Within r²SCAN with half a core hole, an O atom (neighbours In at 2.11 Å (which has 5 O), In at 2.23 Å (4 O), In at 2.25 Å (5 O), In at 2.34 Å (5 O); 2.09 Å from the defect) at an O vacancy (charge +2; the missing O was bonded to 4 In; nearest metals In at 2.1 Å, In at 2.3 Å, In at 2.7 Å, In at 2.9 Å and In at 3.2 Å) in amorphous InGaZnO_x (In/Ga/Zn molar ratio 10/1/1) (remark: such values missed their lab check; a learned potential made the glass) is found to have a shift in the O K-edge absorption threshold with respect to the same atom without the defect of 0.21 eV and an O K-edge XAS centroid shift vs. the same atom in the defect-free structure of -0.15 eV. An O atom (of a hydroxyl; neighbours Zn at 2.08 Å (which has 4 O), Zn at 2.08 Å (4 O), Zn at 2.23 Å (4 O); H at 0.971 Å; 0.97 Å from the defect) at interstitial H (charge +1; as a hydroxyl; nearest metals Zn at 2.5 Å, Zn at 2.6 Å, Zn at 2.6 Å, Zn at 2.7 Å and Zn at 2.7 Å) in a-InZnO (In:Zn = 1:1) was studied in LAK with a full core hole on r²SCAN geometries (remark: such values missed their lab check; a learned potential made the glass; the structure isn't a minimum in HSE06; includes a lasting rearrangement of the glass), where its shift in the O K-edge absorption threshold with respect to the same atom without the defect equals 2.08 eV and its O K-edge XAS centroid shift vs. the same atom in the defect-free structure equals 0.75 eV. An O atom (of a hydroxyl; neighbours Zn at 2.03 Å (which has 4 O), Zn at 2.11 Å (5 O), In at 2.28 Å (5 O); H at 1.002 Å; 1.0 Å from the defect) at interstitial H (charge +1; as a hydroxyl; nearest metals Zn at 2.4 Å, Zn at 2.5 Å, Zn at 2.7 Å, Ga at 2.9 Å and In at 2.9 Å) in amorphous InGaZnO_x (In/Ga/Zn molar ratio 1/3/6) was studied in r²SCAN with a full core hole (remark: such values missed their lab check; a learned potential made the glass), where its shift in the O K-edge absorption threshold with respect to the same atom without the defect equals 2.14 eV and its O K-edge XAS centroid shift vs. the same atom in the defect-free structure equals 0.97 eV. An O atom (neighbours Ga at 1.95 Å (which has 3 O), Ga at 1.97 Å (5 O), Ga at 2.00 Å (4 O), Ga at 2.10 Å (5 O); 2.22 Å from the defect) at an O vacancy (charge 0; the missing O was bonded to 3 Ga; nearest metals Ga at 1.6 Å, Ga at 1.6 Å, Ga at 1.9 Å, Ga at 3.4 Å and Ga at 3.5 Å) in amorphous Ga2O3 (a-Ga2O3) was studied in r²SCAN with a full core hole (remark: such values missed their lab check; a learned potential made the glass), where its shift in the O K-edge absorption threshold with respect to the same atom without the defect equals -0.94 eV and its O K-edge XAS centroid shift vs. the same atom in the defect-free structure equals -0.21 eV. Within LAK with a full core hole on r²SCAN geometries, an O atom (neighbours Ga at 1.89 Å (which has 4 O), Zn at 1.97 Å (4 O), Zn at 2.01 Å (4 O), Zn at 2.04 Å (4 O); 2.21 Å from the defect) at an O vacancy (charge +2; the missing O was bonded to 2 Ga and 1 Zn; nearest metals Ga at 1.7 Å, Zn at 1.9 Å, Ga at 1.9 Å, Zn at 3.3 Å and In at 3.3 Å) in amorphous InGaZnO_x (In/Ga/Zn molar ratio 1/1/2) (remark: such values missed their lab check; a learned potential made the glass; the structure isn't a minimum in HSE06; includes a lasting rearrangement of the glass) is found to have a shift in the O K-edge absorption threshold with respect to the same atom without the defect of 0.98 eV and an O K-edge XAS centroid shift vs. the same atom in the defect-free structure of -0.04 eV. An O atom (of a hydroxyl; neighbours Ga at 1.94 Å (which has 5 O), In at 2.18 Å (6 O), In at 2.54 Å (6 O); H at 1.022 Å; 1.02 Å from the defect) at interstitial H (charge +1; as a hydroxyl; nearest metals Ga at 2.4 Å, Ga at 2.5 Å, In at 2.5 Å, In at 2.6 Å and Ga at 3.1 Å) in a-InGaO (In:Ga = 1:1) was studied in r²SCAN with half a core hole (remark: such values missed their lab check; a learned potential made the glass), where its shift in the O K-edge absorption threshold with respect to the same atom without the defect equals 1.98 eV and its O K-edge XAS centroid shift vs. the same atom in the defect-free structure equals 1.65 eV. Within r²SCAN with half a core hole, an O atom (neighbours Ga at 1.95 Å (which has 4 O), Zn at 2.09 Å (4 O), In at 2.13 Å (5 O), In at 2.28 Å (6 O); 2.47 Å from the defect) at an O vacancy (charge +2; the missing O was bonded to 3 In; nearest metals In at 2.2 Å, In at 2.9 Å, In at 3.0 Å, Zn at 3.1 Å and Ga at 3.6 Å) in amorphous InGaZnO_x (In/Ga/Zn molar ratio 2/1/2) (remark: such values missed their lab check; a learned potential made the glass) is found to have a shift in the O K-edge absorption threshold with respect to the same atom without the defect of -0.26 eV and an O K-edge XAS centroid shift vs. the same atom in the defect-free structure of -0.18 eV. An O atom (neighbours Zn at 1.84 Å (which has 3 O), Zn at 1.92 Å (4 O), Zn at 2.01 Å (4 O), Zn at 2.12 Å (5 O); 2.83 Å from the defect) at an O vacancy (charge +2; the missing O was bonded to 2 In and 1 Zn; nearest metals In at 2.3 Å, Zn at 2.3 Å, In at 2.7 Å, Zn at 2.8 Å and Zn at 2.9 Å) in amorphous In-Zn oxide (In:Zn = 1:3) was studied in r²SCAN with a full core hole (remark: such values missed their lab check; a learned potential made the glass), where its shift in the O K-edge absorption threshold with respect to the same atom without the defect equals -0.63 eV and its O K-edge XAS centroid shift vs. the same atom in the defect-free structure equals -0.25 eV. An O atom (of a hydroxyl; neighbours Zn at 2.01 Å (which has 5 O), Zn at 2.04 Å (4 O), Zn at 2.08 Å (5 O); H at 1.007 Å; 1.01 Å from the defect) at interstitial H (charge +1; as a hydroxyl; nearest metals Zn at 2.3 Å, Zn at 2.3 Å, Zn at 2.5 Å, In at 2.6 Å and In at 2.7 Å) in amorphous InGaZnO_x (In/Ga/Zn molar ratio 3/1/2) was studied in LAK with a full core hole on r²SCAN geometries (remark: such values missed their lab check; a learned potential made the glass), where its shift in the O K-edge absorption threshold with respect to the same atom without the defect equals 1.67 eV and its O K-edge XAS centroid shift vs. the same atom in the defect-free structure equals 0.88 eV. An O atom (neighbours Ga at 1.85 Å (which has 4 O), Zn at 1.91 Å (3 O), Zn at 2.06 Å (4 O), Zn at 2.08 Å (3 O); 3.04 Å from the defect) at an O vacancy (charge 0; the missing O was bonded to 1 Ga and 3 Zn; nearest metals Ga at 1.6 Å, Zn at 1.7 Å, Zn at 2.5 Å, Zn at 2.6 Å and Zn at 3.7 Å) in a-InGaZnO4 (low density, 5.24 g/cc) was studied in r²SCAN with half a core hole (remark: such values missed their lab check; a learned potential made the glass), where its shift in the O K-edge absorption threshold with respect to the same atom without the defect equals -0.09 eV and its O K-edge XAS centroid shift vs. the same atom in the defect-free structure equals 0.03 eV. An O atom (of a hydroxyl; neighbours In at 2.17 Å (which has 6 O), In at 2.24 Å (6 O), In at 2.28 Å (6 O); H at 0.988 Å; 0.99 Å from the defect) at interstitial H (charge +1; as a hydroxyl; nearest metals In at 2.3 Å, Ga at 2.6 Å, In at 2.6 Å, In at 2.7 Å and Ga at 2.9 Å) in amorphous InGaZnO_x (In/Ga/Zn molar ratio 2/2/1) was studied in LAK with a full core hole on r²SCAN geometries (remark: such values missed their lab check; a learned potential made the glass), where its shift in the O K-edge absorption threshold with respect to the same atom without the defect equals 2.01 eV and its O K-edge XAS centroid shift vs. the same atom in the defect-free structure equals 1.03 eV. Within r²SCAN with half a core hole, an O atom (neighbours Ga at 1.82 Å (which has 5 O), Zn at 1.93 Å (4 O), In at 2.11 Å (5 O); 2.78 Å from the defect) at an O vacancy (charge +2; the missing O was bonded to 2 In and 1 Zn; nearest metals In at 2.6 Å, In at 2.6 Å, Zn at 2.9 Å, Ga at 3.1 Å and In at 3.5 Å) in amorphous In-Ga-Zn oxide (In:Ga:Zn = 3:1:1) (remark: such values missed their lab check; a learned potential made the glass; includes a lasting rearrangement of the glass) is found to have a shift in the O K-edge absorption threshold with respect to the same atom without the defect of -0.78 eV and an O K-edge XAS centroid shift vs. the same atom in the defect-free structure of 0.17 eV. The O atom (of those within 4 Å) whose 1s level changes most at an O vacancy (charge 0) in amorphous InGaZnO_x (In/Ga/Zn molar ratio 1/2/1) was studied in r²SCAN with a full core hole (remark: such values missed their lab check; a learned potential made the glass; some sites include a lasting rearrangement of the glass), where its average defect-induced shift in the oxygen K-edge absorption onset over 16 sites, each referenced to the same atom without the defect equals -0.23 eV, its defect-induced shift of the O K-edge XAS onset for the same atom (lowest of 16 sites) equals -0.77 eV, its ΔE_onset (O K-edge XAS, same atom with defect minus without, max over 16 sites) equals 0.25 eV, its SD (1σ) of the shift in O K-edge XANES onset energy over 16 sites equals 0.28 eV, its avg. O K-edge XAS ΔE_onset (4 sites bonded to 2 Ga + 1 Zn, ref. same atom without defect) equals -0.13 eV and its shift of the onset of the O K-edge absorption (relative to the same atom without the defect, mean over the 4 sites where it's bonded to 1 In, 1 Ga and 1 Zn) equals -0.43 eV. Within r²SCAN with half a core hole, an O atom (of a hydroxyl; neighbours Zn at 1.99 Å (which has 4 O), Zn at 2.04 Å (5 O), Zn at 2.14 Å (5 O); H at 0.984 Å; 0.98 Å from the defect) at interstitial H (charge +1; as a hydroxyl; nearest metals Zn at 2.3 Å, Zn at 2.4 Å, Zn at 2.4 Å, Zn at 2.6 Å and Zn at 2.7 Å) in amorphous InGaZnO_x (In/Ga/Zn molar ratio 1/1/4) (remark: such values missed their lab check; a learned potential made the glass; includes a lasting rearrangement of the glass) is found to have a shift in the O K-edge absorption threshold with respect to the same atom without the defect of 2.13 eV and an O K-edge XAS centroid shift vs. the same atom in the defect-free structure of 0.92 eV. An O atom (of a hydroxyl; neighbours Zn at 2.02 Å (which has 4 O), In at 2.29 Å (6 O), Zn at 2.32 Å (5 O); H at 0.970 Å; 0.97 Å from the defect) at interstitial H (charge +1; as a hydroxyl; nearest metals Zn at 2.3 Å, Zn at 2.6 Å, Zn at 2.7 Å, In at 2.8 Å and In at 2.8 Å) in amorphous In-Ga-Zn oxide (In:Ga:Zn = 4:2:3) was studied in r²SCAN with a full core hole (remark: such values missed their lab check; a learned potential made the glass), where its shift in the O K-edge absorption threshold with respect to the same atom without the defect equals 1.85 eV and its O K-edge XAS centroid shift vs. the same atom in the defect-free structure equals 0.68 eV. An O atom (neighbours In at 2.14 Å (which has 5 O), In at 2.18 Å (6 O), In at 2.29 Å (4 O), In at 2.34 Å (6 O); 2.76 Å from the defect) at an O vacancy (charge 0; the missing O was bonded to 3 In; nearest metals In at 1.7 Å, In at 2.0 Å, In at 2.1 Å, In at 3.7 Å and In at 3.7 Å) in a-InGaO (In:Ga = 3:1) was studied in r²SCAN with a full core hole (remark: such values missed their lab check; a learned potential made the glass; the structure isn't a minimum in HSE06; it may ionize in a larger cell), where its shift in the O K-edge absorption threshold with respect to the same atom without the defect equals -0.09 eV and its O K-edge XAS centroid shift vs. the same atom in the defect-free structure equals -0.08 eV. Within r²SCAN with a full core hole, an O atom (neighbours Zn at 2.08 Å (which has 4 O), In at 2.14 Å (5 O), In at 2.15 Å (5 O), In at 2.28 Å (6 O); 2.69 Å from the defect) at an O vacancy (charge 0; the missing O was bonded to 2 In and 2 Zn; nearest metals In at 1.4 Å, Zn at 1.8 Å, Zn at 2.6 Å, In at 2.6 Å and Zn at 3.1 Å) in amorphous InGaZnO_x (In/Ga/Zn molar ratio 5/1/3) (remark: such values missed their lab check; a learned potential made the glass) is found to have a shift in the O K-edge absorption threshold with respect to the same atom without the defect of -0.16 eV and an O K-edge XAS centroid shift vs. the same atom in the defect-free structure of -0.16 eV. Within LAK with a full core hole on r²SCAN geometries, the O atom (of those within 4 Å) whose 1s level changes most at an O vacancy (charge 0) in amorphous InGaZnO_x (In/Ga/Zn molar ratio 2/1/1) (remark: such values missed their lab check; a learned potential made the glass; some sites may ionize in a larger cell; some sites include a lasting rearrangement of the glass) is found to have an average defect-induced shift in the oxygen K-edge absorption onset over 16 sites, each referenced to the same atom without the defect of -0.31 eV, a defect-induced shift of the O K-edge XAS onset for the same atom (lowest of 16 sites) of -1.19 eV, a ΔE_onset (O K-edge XAS, same atom with defect minus without, max over 16 sites) of 0.25 eV, a SD (1σ) of the shift in O K-edge XANES onset energy over 16 sites of 0.34 eV, an avg. O K-edge XAS ΔE_onset (3 sites bonded to 2 In + 1 Ga, ref. same atom without defect) of -0.35 eV and an avg. O K-edge XAS ΔE_onset (4 sites bonded to 2 In + 1 Zn, ref. same atom without defect) of -0.66 eV. An O atom (neighbours Ga at 1.90 Å (which has 5 O), In at 2.12 Å (5 O), In at 2.17 Å (5 O), In at 2.35 Å (5 O); 3.16 Å from the defect) at an O vacancy (charge +2; the missing O was bonded to 2 In and 2 Zn; nearest metals In at 2.0 Å, Zn at 2.4 Å, In at 2.7 Å, Zn at 2.8 Å and In at 3.4 Å) in amorphous In-Ga-Zn oxide (In:Ga:Zn = 4:1:1) was studied in r²SCAN with a full core hole (remark: such values missed their lab check; a learned potential made the glass; includes a lasting rearrangement of the glass), where its shift in the O K-edge absorption threshold with respect to the same atom without the defect equals -0.07 eV and its O K-edge XAS centroid shift vs. the same atom in the defect-free structure equals 0.05 eV. Within r²SCAN with a full core hole, an O atom (neighbours In at 2.05 Å (which has 5 O), In at 2.15 Å (5 O), In at 2.31 Å (6 O), In at 2.54 Å (6 O); 2.59 Å from the defect) at an O vacancy (charge +2; the missing O was bonded to 3 In and 1 Zn; nearest metals In at 2.4 Å, In at 2.5 Å, Zn at 2.7 Å, In at 2.9 Å and Zn at 3.1 Å) in amorphous InGaZnO_x (In/Ga/Zn molar ratio 5/1/6) (remark: such values missed their lab check; a learned potential made the glass) is found to have a shift in the O K-edge absorption threshold with respect to the same atom without the defect of -1.15 eV and an O K-edge XAS centroid shift vs. the same atom in the defect-free structure of -0.15 eV.